Computed values

Sr2Ga (space group #12), (201) surface
functional: r2SCAN+rVV10
surface energy γ: 0.51 J m-2

Mg3VO4 (space group #13), (10-1) surface
functional: r2SCAN+U
surface energy γ: 1.19 J m-2